Computed values

- W2Ta2C3 in C2/m: PET-OMat-S (machine-learned potential) bulk modulus B 282 GPa